First-principles data

Compound, Symmetry, System, Functional, Result, observed
Mg₈Hg₃ZnSe₁₂, P1, (231̄)-oriented surface, r2SCAN, surface formation energy 0.43 J/m^2, -
Ag₁₈RuN₆Se₅O₁₈, P3, -, r2SCAN, bulk modulus B_0 54 GPa, -
ordered Ga₀.₅Al₀.₅N, P3m1, (101̄0)-oriented surface, r2SCAN, electron affinity (semilocal DFT) 2.64 eV; semilocal IP 6.06 eV, -
Ta₂O₅, Pmmn, -, r2SCAN, high-frequency dielectric constant ε_∞ (r2SCAN) 4.66, Ta2O5 (phase not stated): electronic permittivity 4.84 (from refractive index squared)